DFT results

Calculations on Sn$_{2}$GeAs$_{4}$ (space group P6$_{3}$/mmc) with r2SCAN+rVV10 yield a formation energy per atom of 0.08 eV/atom.
With r2SCAN+U, we obtain for Lu$_{2}$CuMnO$_{5}$ (space group P-6m2) a shear modulus of elasticity of 39 GPa and a Young modulus of 107 GPa.
With r2SCAN, we obtain for AgInS$_{2}$ (space group P3m1) a mass density of 5.49 g/cm3, an E$_{compound}$ − E$_{competing}$ phases of 31 meV per atom and a crystal binding energy relative to isolated atoms of 3.33 eV/atom. Experimentally, AgInS2 (chalcopyrite, I-42d) has a density of 5 g/cm³ (X-ray).
Calculations on ScNbO$_{4}$ (space group Pnc2) with r2SCAN+U yield a formation energy per atom of -3.44 eV/atom.
With r2SCAN+rVV10, we obtain for ZnCr2ZrSe6 (space group I41/amd) a magnetization M of 0.00 μB/atom.
Calculations on CeNb$_{2}$Sb$_{4}$ (space group Cmmm) with r2SCAN+rVV10 yield a magnetization M of 0.00 μB/atom.
Calculations on ordered PbZr$_{0.5}$Ti$_{0.5}$O$_{3}$ (space group P4mm) with r2SCAN+rVV10 yield a magnetization M of 0.00 μB/atom.
With PET-MAD, harmonic, on a structure that the potential relaxed and DFT didn't, we obtain for Cu$_{2}$Be$_{2}$GeO$_{5}$ (space group Ibam) a minimum optical mode frequency at Γ from a machine-learning force field (MLFF, imaginary modes negative) of 51 cm^-1, a maximum phonon frequency at Γ from a machine-learned interatomic potential (no NAC) of 888 cm^-1, a lowest cell-doubling zone-boundary phonon frequency (MLIP, imaginary modes shown as negative) of 19 cm^-1, a wavenumber of the largest imaginary mode from a machine-learned force field (written as negative, 0 if absent) of 0 cm^-1, an upper limit of the phonon spectrum predicted by an ML potential of 896 cm^-1 and a MLIP-predicted mean phonon wavenumber of 454 cm^-1.
With r2SCAN, we obtain for SrTi$_{2}$H$_{6}$ (space group R-3m) a mass density of 3.67 g/cm3, an E$_{compound}$ − E$_{competing}$ phases of 68 meV per atom, a crystal binding energy relative to isolated atoms of 3.31 eV/atom and a density of states at the Fermi level of 0.15 per eV per atom.
Calculations on BaAg$_{2}$Se$_{2}$ (space group I4$_{1}$/amd) with r2SCAN yield a mass density of 5.72 g/cm3, an E$_{compound}$ − E$_{competing}$ phases of 33 meV per atom and a crystal binding energy relative to isolated atoms of 3.58 eV/atom.
Calculations on Ni$_{3}$Pt$_{4}$(001) (space group I4/mmm) with r2SCAN yield a workfunction of 5.52 eV.
Calculations on Nb$_{2}$O$_{3}$ (space group Pbcn) (no spin) with r2SCAN yield a formation energy per atom of -2.56 eV/atom.
Calculations on ordered MnCo$_{2}$Ge$_{0.5}$Si$_{0.5}$(001) (space group P4/mmm) with r2SCAN yield a surface energy σ of 2.30 J/m².
Calculations on Al$_{2}$S$_{3}$(101) (space group I-42d) with r2SCAN (remark: may be polar) yield a surface energy σ of 0.33 J/m².
With r2SCAN, we obtain for Ca$_{3}$TiO$_{5}$ (space group Pnma) a formation energy per atom of -3.31 eV/atom.
With r2SCAN, we obtain for Y2MnRh4B4 (space group Fmmm) a B$_{0}$ of 176 GPa.
With r2SCANh, we obtain for Ni$_{3}$Fe$_{5}$AlCr$_{3}$O$_{15}$N (space group Cm) a r²SCANh bandgap E$_{g}$ of 1.85 eV and a minimum direct gap minus fundamental gap from r2SCANh of 0.50 eV.
Calculations on NbVAs$_{2}$ (space group P2$_{1}$/m) with r2SCAN yield a mass density of 7.11 g/cm3, an E$_{compound}$ − E$_{competing}$ phases of 40 meV per atom, a crystal binding energy relative to isolated atoms of 4.90 eV/atom and a density of states at the Fermi level of 0.33 per eV per atom.
With r2SCAN+DMFT at 600 K, we obtain for bilayer Ruddlesden-Popper Sr$_{3}$Mo$_{2}$O$_{7}$ a spectral weight on magnetic ions normalised to the total at the poorer edge of the DMFT energy gap, assigned 0 if there is no gap or a broad band sets it of 0.00 %.
Calculations on GaTi$_{3}$N$_{4}$ (space group P3m1) (no spin) with r2SCAN yield a mass density of 5.60 g/cm3, a crystal binding energy relative to isolated atoms of 6.01 eV/atom and a density of states at the Fermi level of 0.306 per eV per atom.
With r2SCAN, we obtain for NbO$_{2}$F (space group I-4) a magnetization M of 0.00 μB/atom.
Calculations on Ba$_{2}$Sn (space group Pnma) with r2SCAN yield a formation energy per atom of -0.77 eV/atom.
With r2SCAN, we obtain for Mn$_{2}$GaSi (space group P-31m) a formation energy per atom of -0.21 eV/atom.
With r2SCAN, we obtain for Na$_{2}$HgO$_{2}$(110) (space group I4/mmm) an IP of 4.97 eV.
With r2SCAN, we obtain for Ba3B19O7 (space group C2) a volume of 10.0 Å³ per atom.
Calculations on CaNiAu$_{5}$As$_{3}$ (space group Pmn2$_{1}$) with r2SCAN yield a volume of 18.8 Å³ per atom.
With r2SCAN+U, we obtain for LaMnAlO4 (space group Pca21) a mass density of 5.70 g/cm3 and an E$_{compound}$ − E$_{competing}$ phases of 145 meV per atom.
With r2SCAN, we obtain for La$_{3}$Rh$_{4}$Zn$_{4}$ (space group Immm) a mass density of 8.43 g/cm3, an E$_{compound}$ − E$_{competing}$ phases of 61 meV per atom, a crystal binding energy relative to isolated atoms of 4.22 eV/atom and a density of states at the Fermi level of 0.46 per eV per atom.
Calculations on Mg$_{2}$SbN$_{3}$ (space group Cmme) (no spin) with r2SCAN yield a theoretical E$_{gap}$ of 1.82 eV.
With r2SCAN, we obtain for Ti$_{2}$TcO$_{6}$ (space group Imm2) a formation energy per atom of -2.71 eV/atom.
Calculations on LiPd$_{2}$H$_{4}$ (space group Fd-3m) with r2SCAN yield a formation energy per atom of -0.19 eV/atom.
Calculations on CaSiO$_{3}$(112) (space group I4/mcm) with r2SCAN (remark: may be polar) yield a surface energy σ of 4.40 J/m².